Computed values

| compound | symmetry | system | theory | remark | result |
|---|---|---|---|---|---|
| amorphous In-Ga-Zn oxide (In:Ga:Zn = 4:1:1) | - | O atom (bonded to 1 In and 2 Zn; 2.62 Å from the defect) at interstitial H (charge -1; as a hydroxyl; nearest metals Zn at 2.2 Å, In at 2.4 Å, In at 2.6 Å, Ga at 2.7 Å and Zn at 3.2 Å) | DFT-r2SCAN | such values missed their lab check; a learned potential made the glass; the structure isn't a minimum in HSE06; metals trap two of the electrons, and in HSE06 such forms are almost never as stable as charge +1; includes a lasting rearrangement of the glass | quadrupole coupling C_Q of ¹⁷O 4.70 MHz; field-gradient asymmetry η 0.84 |
| the gas-phase ion-pair formation e⁻ + BFCl2 → BCl2⁺ + F⁻ + e⁻ | - | - | PBE0-D3(BJ)//ωB97X-D3(BJ) | not checked against measurements | thermochemical threshold energy at 0 K 11.13 eV |
| O₃ on Ir(211) | - | - | rev-vdW-DF2 | a stray imaginary mode, so a lower structure may lie near; some starts fell apart, so it may be short-lived | shortest bond from adsorbate O to surface Ir 1.92 Å; O-O bond length within the adsorbate 1.43 Å |
| amorphous phase of InGaZnO₄ (270 K/ps quench) | - | In atom (bonded to 5 O; 2.67 Å from the defect) at an O vacancy holding two H (charge +2; as one H on metal and a hydroxyl; the missing O was bonded to 2 In and 1 Ga; nearest metals Ga at 1.8 Å, In at 2.4 Å, Zn at 2.9 Å, In at 3.0 Å and In at 3.7 Å) | DFT-r2SCAN | not checked against measurements; a learned potential made the glass; without the cell's charged background, about 0.2 eV higher per unit of positive charge; with the core hole its sign may differ | initial-state In 1s binding-energy shift (relative to its element's mean in the defect-free film) 0.54 eV; initial-state In 1s binding-energy shift (relative to the same atom without the defect) -0.04 eV |
| Al₀.₈₃Sc₀.₁₇N with 50% cation-site Ga doping in the layered-hexagonal (h-BN-type) phase, layers held planar | - | fully relaxed, single Ga₂₄Al₁₆Sc₈N₄₈ SQS | r²SCAN+rVV10 | - | effective coordination number of N 4.2; mean bond length of N 1.991 Å |
| B2 SrCd | - | geometry optimized at the r²SCAN level | PBEsol + Boltzmann transport with a constant mean free path | the same calculation in r2SCAN missed its lab check | ordinary weak-field Hall coefficient at 295 K (negative if electron-like) 0.744 ×10⁻¹⁰ m³/C |
| MoCl₂* → MoCl* + Cl* on Mo(110) precovered with 5.3 C/nm² | - | supercell area of 1.12 nm² | rev-vdW-DF2 | this method missed its lab check on clean surfaces' barriers; the surface itself rearranges; the layer rearranges into a higher form than its reference, and a lower one may exist; the layer has a lower arrangement that the search missed | reverse activation barrier from the separately adsorbed products 1.03 eV |
| gas-phase dissociation Ni(CO)3(SMe2) → Ni(CO)3 + Me2S | - | - | PBE0-D3(BJ)//ωB97X-D3(BJ) | not checked against measurements | bond dissociation energy at 0 K 0.85 eV |
| Co(PF₃)₂* dissociation into Co(PF₃)* and PF₃* on the Al/Co-terminated CoAl(110) surface | - | - | RPBE//rev-vdW-DF2 | an earlier saddle may be higher; the saddle is mainly another motion than the bond's breaking | activation barrier from the adsorbed reactant 0.21 eV |
| gas-phase dissociative ionization e⁻ + Ta(NtBu)Cl3 → Ta(NtBu)Cl2 + Cl⁺ + 2 e⁻ | - | - | ωB97M-V//ωB97X-D3(BJ) | not checked against measurements | thermochemical threshold energy at 0 K 17.87 eV |
| Pb/Ta co-substituted anatase TiO₂ with 1 Pb and 2 Ta on the Ti sublattice per 8 f.u. | - | lowest-energy config. found, stress σ = 0, s.g. P2, ideal anatase axes a ≤ b | DFT-PBEsol | not checked against measurements; functionals disagree on how polar it is; includes local shifts around the defects | mean polar displacement of Ti along a 0.010 Å; mean polar displacement of Ti along b 0.010 Å; mean polar displacement of Ti along c 0.000 Å; ionic polarization from formal charges 4.8 μC/cm² |
| an isolated pair of neutral Ni and Zn atoms | - | lowest electronic state found, spin-unrestricted | scalar-relativistic r²SCAN | - | net number of unpaired spins (1.5 Å apart) 0.00; net number of unpaired spins (1.6 Å apart) 0.00; net number of unpaired spins (1.8 Å apart) 2; net number of unpaired spins (2 Å apart) 2; net number of unpaired spins (2.2 Å apart) 2 |
| Ni_6 on clean MgO(100) | - | unreacted with the surface | rev-vdW-DF2 | the same calculation in r2SCAN+rVV10 missed its lab check; the flat form isn't level | energy of the heaped or upright form less the flat-lying form -1.47 eV |
| amorphous oxide of Ga and Zn in the atomic ratio 2:1 | - | Ga atom (bonded to 4 O; 3.82 Å from the defect) at an O vacancy (charge 0; the missing O was bonded to 3 Ga; nearest metals Ga at 1.4 Å, Ga at 1.6 Å, Ga at 2.3 Å, Zn at 3.2 Å and Ga at 3.3 Å) | LAK on r²SCAN geometries | such values missed their lab check; a learned potential made the glass | quadrupole coupling C_Q of ⁷¹Ga 24.0 MHz |
| hexafluoroacetylacetone (enol) adsorbed on a free monolayer of MoS2, with one top S in 16 missing | - | non-dissociative adsorption, θ = 0.72 nm⁻² | r²SCAN+rVV10 | - | shortest nonbonded distance from adsorbate O to surface S 3.30 Å |
| Si occupying one C site near the interface between (112̄0)-oriented 4H-SiC and its SiO₂ overlayer | - | 3.7 Å into the 4H-SiC from interface 2, at a site bonded to 4 Si, Fermi level at the VBM of 4H-SiC, against Si and graphite | HISS | one site in one model; not checked against measurements | formation energy (charge 0) 4.08 eV |
| Si(001)-(2×1):H with one C atom at the nearest non-bonded equivalent top-layer site to the reaction site | - | reaction H* + H* → H2(g) (recombinative desorption) at the two atoms of one dimer (Si-H and Si-H), 2.36 nm² supercell | transition-state theory on r²SCAN+rVV10 | this method missed its lab check on barriers | log10 of the rate constant of crossing the barrier in s⁻¹ (400 °C) -6.1; log10 of the rate constant of crossing the barrier in s⁻¹ (600 °C) -1.6; log10 of the rate constant of crossing the barrier in s⁻¹ (800 °C) 1.2; log10 of the rate constant of crossing the barrier in s⁻¹ (1000 °C) 3.2 |
| CH3CH2CH3 adsorbed on Al-terminated Al3Ti(110) | - | - | rev-vdW-DF2 | this method missed its lab check on binding energies | harmonic free energy of adsorption at 10 Pa (200 °C) 0.78 eV; harmonic free energy of adsorption at 10 Pa (300 °C) 0.99 eV; harmonic free energy of adsorption at 10 Pa (400 °C) 1.19 eV |
| one Cu atom on free-standing monolayer 1H-NbS2 with two S vacancies, one in each face and as close as they can be | - | - | RPBE on rev-vdW-DF2 geometries | not checked against measurements | barrier to pass through the sheet from where it lands 1.48 eV |
| the aqueous cleavage of the Si-N bond of Si(NH2)3-NHBH2 (a cluster model of SiBN) by HF with H3O⁺ | - | 3 further explicit waters, etchant at 1 mol/L, its parts already together, associative path | r²SCAN-D4/SMD//B3LYP-D4 | this method missed its lab check; in ωB97M-V/SMD it lies below a neighboring minimum, so is no barrier from that side | Gibbs energy of the second transition state relative to the separated reactants (H transfer, 25 °C) -56.7 kJ/mol |
| amorphous oxide with a metal composition of In:Ga:Zn = 2:1:2 | - | Ga atom (bonded to 5 O at 1.84 to 2.12 Å), quenched, defect-free, sample ID 1 | LAK on r²SCAN geometries | such values missed their lab check; a learned potential made the glass | quadrupole coupling C_Q of ⁷¹Ga 18.4 MHz |
| dissociation of CFBr⁻ into CBr⁻ and F in the gas phase | - | - | ωB97M-V//ωB97X-D3(BJ) | not checked against measurements | dissociation energy at 0 K 4.88 eV |
| zirconium trialuminide | I4/mmm | Si substituting for Al (SiAl), Al(4d) site in the D0_23 phase | LAK + defect scattering theory | not checked against measurements | residual resistivity in the dilute limit (averaged over directions) 2.32 μΩ cm per at.% |
| amorphous In-Ga-Zn oxide (In:Ga:Zn = 4:2:3) | - | In atom (bonded to 5 O; 3.77 Å from the defect) at an O vacancy holding two H (charge 0; as two H on metals; the missing O was bonded to 3 In; nearest metals In at 1.9 Å, In at 2.2 Å, In at 2.3 Å, Zn at 2.9 Å and Zn at 3.2 Å) | LAK on r²SCAN geometries | such values missed their lab check, which had only other elements; a learned potential made the glass | quadrupole coupling C_Q of ¹¹⁵In -225 MHz |
| amorphous oxide with a metal composition of In:Ga:Zn = 1:3:6 | - | O atom (bonded to 1 Ga and 3 Zn at 1.83 to 2.04 Å), quenched, defect-free, sample ID 3 | r²SCAN with semicore states | such values missed their lab check; a learned potential made the glass | quadrupole coupling C_Q of ¹⁷O 2.71 MHz |
| hydrolytic Si–N scission by the acid H₃O⁺(aq) in a Si(NH₂)₂F-NHSiH₃ cluster representing silicon nitride | - | 1 further explicit water, etchant at 1 mol/L, associative path | ωB97M-V/C-PCM//B3LYP-D4 | this method missed its lab check; probably overstates the barrier, as another protonated group would leave first; with so few waters the separated reactants lie too high, so the etchant seems too reactive; ωB97M-V's Si-N barriers are far below those from measured etch rates | Gibbs energy barrier at 25 °C (largest rise from the reactants or any minimum reached first) 74.7 kJ/mol; log10 of the Eyring rate per bond in s⁻¹ (25 °C, 1 mol/L of etchant) -0.3 |
| V_O + S near the interface of a-Al₂O₃ on a-InGaZnO₄ | - | z = 0.4 Å into amorphous Al₂O₃, with z = 0 at interface 2 | DFT-r2SCAN | one site in one model; a metastable level in HSE06; the glass itself may hold the carrier; a nearby site is lower; a lower state of another sort isn't counted; includes a wider rearrangement of the stack; the same calculation in HSE06 missed its lab check | transition level above valence band of amorphous InGaZnO4 (+1/0) 0.60 eV |
| wurtzite Zn₀.₆₇Mg₀.₃₃O with Li on 4.17% of the cation sites and compensating vacancies on 2.08% of the O sites | - | fully relaxed, single Zn₃₀Mg₁₆Li₂O₄₇ SQS | DFT-r2SCAN | not checked against measurements | lattice constant a 3.255 Å; lattice constant c 5.163 Å |
| α-cristobalite SiO₂(101) slab with single (Q3) silanols at a coverage of 4.9 nm⁻² | - | C atom (in C2H6GaO3; bonded to 2 H, O and Ga) of the adsorbed product of the step O-GaMe2* + O3 → O-GaMe(CH2-OOOH)* (earlier: GaMe3 binds at O-H and loses Me as CH4), adsorbed at an areal density of 0.61/nm² | r²SCAN+rVV10 | the product may have lower forms | bond length C-H 1.09 Å; bond length C-O 1.44 Å; bond length C-Ga 1.97 Å; height above the adsorbate-free surface's top heavy atom 2.0 Å |
| copper dialuminide | I4/mcm | free-standing 0.95 nm diameter [110] nanowire, modeled as a periodic Al₂₈Cu₁₄ cell of 42 atoms | PBEsol on rescaled r²SCAN geometries | this method missed its lab check on elements' work functions | work function 4.24 eV |
| atomic H adsorbed on GaN(0001), with OH on three in four of the top Ga atoms and H2O on the rest | - | coverage 0.95 per nm² | r²SCAN+rVV10 | a self-trapped state could be lower; the gap nearly closes, so it's sensitive to the cell and method; distant slab atoms move, so it may depend on the cell's size; the slab has an unscreened polarization field; the surface is metastable, as it has a lower form | net Bader charge on the adsorbate 0.65 e; vacuum level shift on adsorption -1.49 eV; magnitude of the adsorbate's Hirshfeld spin moment 0.00 μB |
| diffusion of the Si self-interstitial along the Σ5 (310)[001] symmetric tilt grain boundary in fluorite NiSi2 | - | - | DFT-PBEsol | not checked against measurements; the defect's lowest form includes an antisite, and might come apart; a path might leave an antisite behind | migration barrier (along [1-30]) 1.28 eV; migration barrier in the easiest direction minus the bulk's -0.03 eV; migration barrier in the easiest direction minus the bulk's, plus the segregation energy -3.10 eV |